PBEsol run on TiPtZn2 [Fm-3m] finished: atomic volume = 14 A^3/atom
PBE run on GdYO3 [P3m1] finished: total magnetic moment per atom = 1.4 μB per atom
PBE+U run on SrNi4O7 [C2/c] finished: atomic volume = 14 A^3/atom
PET-OMat-S (machine-learned potential) run on Ag2GaAlO4 [P-6m2], biaxially strained by +1.6% in the (10-10) plane finished: elastic strain energy = 6.238 meV/atom, ⟨σ_∥⟩ (tension positive) = 5.077 GPa